Simulation summary

Within r2SCAN+rVV10, a surface O atom (bonded to H and 3 Al; 0.1 Å below the adsorbate-free surface's top heavy atom) beside reacted HF (split into F (on Al) and H (on O)) on clean α-Al2O3(0001) slab (areal coverage of 0.73 per square nanometer) (remark: other products may be lower) is found to have a length of the O–H bond of 0.97 angstrom, a length of the shortest oxygen–aluminum bond of 1.88 angstrom and a maximum O–Al bond length of 2.08 angstrom.